DFT results

A neutral Co vacancy (site 2 of 2) in WCo2Pt [I-4m2] (36-atom cell) was studied in PBEsol, where its electronic density of states near the Fermi level (within about 0.4 eV) equals 0.992 states/eV per atom, its spin polarization around the Fermi energy equals -30.78 %, its total magnetization of the cell equals 10.97 μ_B and its largest single-site spin moment (m_max) equals 1.019 μ_B.